[LAK on r2SCAN geometries] non-crystalline In–Ga–Zn oxide with [In]:[Ga]:[Zn] = 2:1:3, In atom (bonded to 5 O; to 6 O without the defect; 2.37 Å from the defect) at an O vacancy holding one H (charge +1; as H on metal; the missing O was bonded to 2 In and 2 Zn; nearest metals Zn at 2.0 Å, In at 2.1 Å, In at 2.4 Å, Zn at 2.5 Å and Zn at 3.5 Å) (remark: such values missed their lab check, which had only other elements; a learned potential made the glass): ¹¹⁵In quadrupolar coupling constant C_Q = 205 MHz
[r2SCAN] amorphous InGaZnO4 (cooled at 3 K/ps), In atom (with a share of the trapped electrons; neighbours O at 2.24, 2.29 and 2.39 Å; nearest metal Zn at 3.03 Å; 4.14 Å from the defect) at interstitial H (charge -1; as a hydroxyl; nearest metals Ga at 2.4 Å, Ga at 2.4 Å, Zn at 2.6 Å, Ga at 3.2 Å and Ga at 3.3 Å) (remark: such values missed their lab check, which had only other elements; a learned potential made the glass; it may ionize in a larger cell; metals trap two of the electrons, and in HSE06 such forms are almost never as stable as charge +1): ¹¹⁵In quadrupolar coupling constant C_Q = 385 MHz, η (EFG) = 0.35
[r2SCAN] amorphous In2O3, In atom (bonded to 6 O; 2.69 Å from the defect) at interstitial H (charge +1; as a hydroxyl; nearest metals In at 2.4 Å, In at 2.7 Å, In at 2.7 Å, In at 2.8 Å and In at 2.8 Å) (remark: such values missed their lab check, which had only other elements; a learned potential made the glass): ¹¹⁵In quadrupolar coupling constant C_Q = -173 MHz, η (EFG) = 0.85
[HSE06 on r2SCAN geometries] non-crystalline In–Ga–Zn oxide with [In]:[Ga]:[Zn] = 2:3:1, In atom (bonded to 5 O; 3.37 Å from the defect) at an O vacancy holding two H (charge 0; as two H on metals; the missing O was bonded to 2 In and 2 Ga; nearest metals Ga at 2.2 Å, In at 2.3 Å, In at 2.4 Å, Ga at 2.5 Å and In at 3.4 Å) (remark: such values missed their lab check, which had only other elements; a learned potential made the glass): ¹¹⁵In quadrupolar coupling constant C_Q = 249 MHz
[r2SCAN] amorphous In-Ga oxide (In:Ga = 2:1), In atom (bonded to 5 O; 3.85 Å from the defect) at an O vacancy holding one H (charge -1; as H on metal; the missing O was bonded to 2 In and 1 Ga; nearest metals Ga at 1.9 Å, In at 2.1 Å, In at 2.3 Å, In at 3.2 Å and Ga at 3.3 Å) (remark: such values missed their lab check, which had only other elements; a learned potential made the glass; metals trap two of the electrons, and in HSE06 such forms are almost never as stable as charge +1): ¹¹⁵In quadrupolar coupling constant C_Q = -343 MHz, η (EFG) = 0.57
[LAK on r2SCAN geometries] non-crystalline In–Ga–Zn oxide with [In]:[Ga]:[Zn] = 4:1:1, In atom (bonded to 6 O at 2.11 to 2.29 Å), pristine, quenched model 6 (remark: such values missed their lab check, which had only other elements; a learned potential made the glass): ¹¹⁵In quadrupolar coupling constant C_Q = 112 MHz
[r2SCAN] In-Ga-O in the amorphous phase (In:Ga at. ratio 1:2), In atom (bonded to 6 O; 3.91 Å from the defect) at an O vacancy holding two H (charge +2; as one H on metal and a hydroxyl; the missing O was bonded to 2 In and 1 Ga; nearest metals Ga at 1.9 Å, In at 2.7 Å, Ga at 3.0 Å, Ga at 3.2 Å and In at 3.4 Å) (remark: such values missed their lab check, which had only other elements; a learned potential made the glass): ¹¹⁵In quadrupolar coupling constant C_Q = -190 MHz, η (EFG) = 0.17
[r2SCAN with semicore states] In-Zn-O in the amorphous phase (In:Zn at. ratio 5:1), In atom (bonded to 6 O at 2.11 to 2.30 Å), pristine, quenched model 4 (remark: such values missed their lab check, which had only other elements; a learned potential made the glass): ¹¹⁵In quadrupolar coupling constant C_Q = 216 MHz
[r2SCAN with semicore states] In-Zn-O in the amorphous phase (In:Zn at. ratio 2:1), In atom (bonded to 5 O at 2.02 to 2.30 Å), pristine, quenched model 7 (remark: such values missed their lab check, which had only other elements; a learned potential made the glass): ¹¹⁵In quadrupolar coupling constant C_Q = -229 MHz
[r2SCAN] In-Ga-O in the amorphous phase (In:Ga at. ratio 1:1), In atom (neighbours O at 2.11, 2.14, 2.29, 2.31 and 2.35 Å; H at 1.80 Å; nearest metal Ga at 3.19 Å; 1.8 Å from the defect) at two interstitial H from a split H2 (charge 0; as one H on metal and a hydroxyl; the metals nearest to either H are In at 1.8 Å, Ga at 2.3 Å, In at 2.7 Å, In at 2.7 Å and In at 2.8 Å) (remark: such values missed their lab check, which had only other elements; a learned potential made the glass): ¹¹⁵In quadrupolar coupling constant C_Q = -290 MHz, η (EFG) = 0.61
[r2SCAN with semicore states] non-crystalline In–Ga–Zn oxide with [In]:[Ga]:[Zn] = 1:4:1, In atom (bonded to 5 O at 2.09 to 2.17 Å), pristine, quenched model 5 (remark: such values missed their lab check, which had only other elements; a learned potential made the glass): ¹¹⁵In quadrupolar coupling constant C_Q = 290 MHz
[LAK on r2SCAN geometries] amorphous In-Ga-Zn oxide (In:Ga:Zn = 3:2:1), In atom (bonded to 5 O; 3.13 Å from the defect) at interstitial H (charge +1; as a hydroxyl; nearest metals In at 2.5 Å, In at 2.5 Å, In at 2.6 Å, In at 3.1 Å and Ga at 3.3 Å) (remark: such values missed their lab check, which had only other elements; a learned potential made the glass): ¹¹⁵In quadrupolar coupling constant C_Q = -128 MHz
[r2SCAN] non-crystalline In–Ga–Zn oxide with [In]:[Ga]:[Zn] = 3:1:1, In atom (with a share of the trapped electrons; neighbours O at 2.15, 2.15, 2.21, 2.26 and 2.29 Å; nearest metal Ga at 3.02 Å; 2.08 Å from the defect) at an O vacancy (charge 0; the missing O was bonded to 4 In; nearest metals In at 1.8 Å, In at 2.1 Å, In at 2.4 Å, In at 2.6 Å and In at 3.8 Å) (remark: such values missed their lab check, which had only other elements; a learned potential made the glass): ¹¹⁵In quadrupolar coupling constant C_Q = 116 MHz, η (EFG) = 0.34
[LAK on r2SCAN geometries] amorphous In-Zn oxide (In:Zn = 1:3), In atom (bonded to 5 O; 3.54 Å from the defect) at an O vacancy with one H 3.0 Å away (charge -1; as H on metal; the missing O was bonded to 1 In and 3 Zn; the metals nearest to the vacant site are Zn at 1.4 Å, Zn at 1.5 Å, In at 2.1 Å, Zn at 2.5 Å and Zn at 3.2 Å) (remark: such values missed their lab check, which had only other elements; a learned potential made the glass; it may ionize in a larger cell; metals trap two of the electrons, and in HSE06 such forms are almost never as stable as charge +1): ¹¹⁵In quadrupolar coupling constant C_Q = -172 MHz
[HSE06 on r2SCAN geometries] In-Ga-O in the amorphous phase (In:Ga at. ratio 3:1), In atom (bonded to 6 O; to 7 O without the defect; 2.74 Å from the defect) at an O vacancy (charge 0; the missing O was bonded to 4 In; nearest metals In at 1.7 Å, In at 2.3 Å, In at 2.6 Å, In at 2.7 Å and Ga at 2.9 Å) (remark: such values missed their lab check, which had only other elements; a learned potential made the glass; it may ionize in a larger cell): ¹¹⁵In quadrupolar coupling constant C_Q = 146 MHz
[HSE06 on r2SCAN geometries] non-crystalline In–Ga–Zn oxide with [In]:[Ga]:[Zn] = 5:1:3, In atom (bonded to 5 O; to 6 O without the defect; 3.72 Å from the defect) at interstitial H (charge -1; as a hydroxyl; nearest metals Zn at 2.3 Å, In at 2.6 Å, Ga at 2.8 Å, In at 2.9 Å and Zn at 3.0 Å) (remark: such values missed their lab check, which had only other elements; a learned potential made the glass; it may ionize in a larger cell; metals trap two of the electrons, and in HSE06 such forms are almost never as stable as charge +1): ¹¹⁵In quadrupolar coupling constant C_Q = -295 MHz
[LAK on r2SCAN geometries] In-Zn-O in the amorphous phase (In:Zn at. ratio 1:1), In atom (bonded to 6 O; 3.43 Å from the defect) at interstitial H (charge +1; as a hydroxyl; nearest metals In at 2.6 Å, Zn at 2.6 Å, In at 2.6 Å, In at 2.7 Å and In at 3.2 Å) (remark: such values missed their lab check, which had only other elements; a learned potential made the glass): ¹¹⁵In quadrupolar coupling constant C_Q = 137 MHz
[r2SCAN] non-crystalline In–Ga–Zn oxide with [In]:[Ga]:[Zn] = 3:1:2, In atom (bonded to 6 O; 3.62 Å from the defect) (the lower in coupling of 2 such) at interstitial H (charge -1; as H on metal; nearest metals Ga at 1.7 Å, In at 1.9 Å, In at 2.3 Å, Zn at 3.2 Å and Ga at 3.5 Å) (remark: such values missed their lab check, which had only other elements; a learned potential made the glass; usually not the lowest form at this charge): ¹¹⁵In quadrupolar coupling constant C_Q = -286 MHz, η (EFG) = 0.24
[r2SCAN] amorphous In-Ga-Zn oxide (In:Ga:Zn = 10:1:1), In atom (neighbours O at 2.08, 2.10, 2.17, 2.19 and 2.23 Å; nearest metal Zn at 3.15 Å; 2.33 Å from the defect) at an O vacancy (charge +2; the missing O was bonded to 2 In and 1 Zn; nearest metals Zn at 1.9 Å, In at 2.2 Å, In at 2.3 Å, In at 3.2 Å and In at 3.5 Å) (remark: such values missed their lab check, which had only other elements; a learned potential made the glass): ¹¹⁵In quadrupolar coupling constant C_Q = 220 MHz, η (EFG) = 0.32
[LAK on r2SCAN geometries] amorphous In-Ga-Zn oxide (In:Ga:Zn = 2:1:2), In atom (bonded to 6 O at 2.10 to 2.56 Å), defect-free, quenched sample 6 (remark: such values missed their lab check, which had only other elements; a learned potential made the glass): ¹¹⁵In quadrupolar coupling constant C_Q = 223 MHz
[r2SCAN] In-Zn-O in the amorphous phase (In:Zn at. ratio 1:2), In atom (bonded to 4 O; to 5 O without the defect; 2.44 Å from the defect) at an O vacancy (charge +2; the missing O was bonded to 1 In and 3 Zn; nearest metals Zn at 2.3 Å, In at 2.4 Å, Zn at 2.8 Å, Zn at 2.9 Å and Zn at 3.0 Å) (remark: such values missed their lab check, which had only other elements; a learned potential made the glass): ¹¹⁵In quadrupolar coupling constant C_Q = 173 MHz, η (EFG) = 0.84
[LAK on r2SCAN geometries] non-crystalline In–Ga–Zn oxide with [In]:[Ga]:[Zn] = 1:1:4, In atom (bonded to 5 O; 3.03 Å from the defect) at an O vacancy holding one H (charge +1; as H on metal; the missing O was bonded to 1 In and 2 Zn; nearest metals Zn at 1.7 Å, Zn at 1.7 Å, Zn at 2.8 Å, In at 3.0 Å and In at 3.3 Å) (remark: such values missed their lab check, which had only other elements; a learned potential made the glass; includes a lasting rearrangement of the glass): ¹¹⁵In quadrupolar coupling constant C_Q = 227 MHz